First-principles data

When hexagonal Ga$_{3}$IrTa$_{2}$ (space group P6$_{3}$/mmc) is calculated with HSEsol, the density of states within about 0.4 eV of the Fermi level is 0.388 states/eV per atom.